Simulation summary

crystal  space group  theory  result
LaPtB  I41md, tetragonal  r2SCAN  density 10.16 g/cm³; energy above competing phases 312 meV/atom; cohesive energy 5.96 eV/atom; states at Fermi level 0.51 per eV per atom
FeGa2Se4  P-42c, tetragonal  r2SCAN+rVV10  density 5.07 g/cm³; cohesive energy 3.70 eV/atom
CoMnF4  P2/m, monoclinic  r2SCAN+U  density 4.26 g/cm³; energy above competing phases 46 meV/atom
Ti4Cu2P3  Amm2  r2SCAN  density 5.58 g/cm³; energy above competing phases 82 meV/atom; states at Fermi level 0.61 per eV per atom
Ba5In4Te4S7  Imm2, orthorhombic  PBE  density 4.76 g/cm³; energy above competing phases -9 meV/atom; cohesive energy 3.81 eV/atom
Sr2PtCu3  P6/mmm, hexagonal  r2SCAN  density 7.01 g/cm³; energy above competing phases 63 meV/atom; cohesive energy 3.79 eV/atom; states at Fermi level 0.38 per eV per atom
Ac2AgCd  Fm-3m, cubic  r2SCAN  density 8.63 g/cm³; energy above competing phases 14 meV/atom; cohesive energy 3.04 eV/atom; states at Fermi level 0.70 per eV per atom
scheelite-type caesium pertechnetate  I41/a, tetragonal  r2SCAN  density 3.83 g/cm³; energy above competing phases 5 meV/atom; cohesive energy 4.91 eV/atom